Zr2Ga3 (Fdd2), (100) surface
functional: DFT-r2SCAN
surface energy: 1.64 J/m²

Y2MgNi16 (R3m), (11-20) surface
functional: DFT-r2SCAN
surface energy: 2.03 J/m²

rubidium iron telluride (RbFe2Te3) (Cmcm, no. 63), (1 3 0) face
functional: DFT-r2SCAN
surface energy: 0.13 J/m²

yttrium zirconium nitride (Y2ZrN3) (P-3m1, no. 164), (10-12) face
functional: DFT-r2SCAN
surface energy: 1.27 J/m²

iron germanide (Fe13Ge3) (Pm-3m, no. 221), (1 1 0) face
functional: DFT-r2SCAN
surface energy: 1.95 J/m²

Lu-Ga compound Lu5Ga3 (P6_3/mcm, no. 193), (0001) face
functional: DFT-r2SCAN
surface energy: 1.22 J/m²

molybdenum iron boride (Mo4FeB3) (I4/mcm, no. 140), (3 1 0) face
functional: DFT-r2SCAN
surface energy: 3.35 J/m²

(2-1-11) GaGeO3 surface (P-31m, no. 162)
functional: DFT-r2SCAN
remark: perhaps lowered by a distortion
surface energy: 1.20 J/m²

Mn6GeSi (P4/mmm), (113) surface
functional: DFT-r2SCAN
surface energy: 1.77 J/m²

Mn3FeCo4 (P4/mmm), (103) surface
functional: DFT-r2SCAN
surface energy: 2.49 J/m²

(1 1 0) ordered In0.875Ga0.125P surface (F-43m, no. 216)
functional: r²SCAN+rVV10
surface energy: 0.85 J/m²

(10-11) HfRb2Te3O12 surface (R-3m, no. 166)
functional: DFT-r2SCAN
surface energy: 0.94 J/m²

(10-14) calcite-type GaBO3 surface (R-3c, no. 167)
functional: DFT-r2SCAN
surface energy: 0.87 J/m²

yttrium gallium nitride (Y4GaN3) (P6_3/mmc, no. 194), (10-12) face
functional: DFT-r2SCAN
surface energy: 1.47 J/m²

(01-12) HfCs2Te3O12 surface (R-3m, no. 166)
functional: DFT-r2SCAN
surface energy: 1.11 J/m²

(1 0 0) ZnBaAsF surface (P4/nmm, no. 129)
functional: DFT-r2SCAN
surface energy: 0.64 J/m²

Mn-Fe-Ga compound MnFeGa (Pnma, no. 62), (2 1 0) face
functional: DFT-r2SCAN
surface energy: 1.66 J/m²

copper tin telluride (Cu2SnTe3) (Imm2, no. 44), (0 1 0) face
functional: r²SCAN+rVV10
surface energy: 0.44 J/m²

La3AlGe (Pmc21), (011) surface
functional: DFT-r2SCAN
surface energy: 1.01 J/m²

TiNb2C2 (R-3m), (01-15) surface
functional: DFT-r2SCAN
surface energy: 2.25 J/m²

strontium lutetium oxide (Sr3Lu4O9) (R32, no. 155), (11-26) face
functional: DFT-r2SCAN
remark: perhaps lowered by a distortion
surface energy: 1.23 J/m²

MgBe2Te3 (Cmc21), (100) surface
functional: DFT-r2SCAN
surface energy: 0.31 J/m²

(3 3 1) cubic In2Ge2O7 surface
functional: DFT-r2SCAN
remark: may be polar
surface energy: 1.61 J/m²

(2 1 1) Fe5SiB2 surface (I4/mcm, no. 140)
functional: DFT-r2SCAN
surface energy: 2.46 J/m²

Ca2Nb2O7 (Fd-3m), (331) surface
functional: DFT-r2SCAN
remark: may be polar
surface energy: 1.36 J/m²

lanthanum zirconium oxide (La2Zr2O7) (Fd-3m, no. 227), (1 1 1) face
functional: DFT-r2SCAN
remark: may be polar
surface energy: 1.49 J/m²

(1 0 0) Hf5BN4 surface (I4/m, no. 87)
functional: DFT-r2SCAN
surface energy: 2.18 J/m²

(3 1 2) ordered TiGe0.25Si1.75 surface (I2_12_12_1, no. 24)
functional: DFT-r2SCAN
surface energy: 1.76 J/m²

praseodymium rhodium silicide (PrRh2Si2) (I4/mmm, no. 139), (1 0 5) face
functional: DFT-r2SCAN
surface energy: 1.61 J/m²

Tc-Fe-Al compound TcFeAl (I4mm, no. 107), (1 1 0) face
functional: DFT-r2SCAN
surface energy: 2.43 J/m²

(11-26) CuPt-ordered GaAs0.5P0.5 surface
functional: r²SCAN+rVV10
surface energy: 1.11 J/m²

B2 MnNi (Pm-3m), (211) surface
functional: DFT-r2SCAN
surface energy: 2.30 J/m²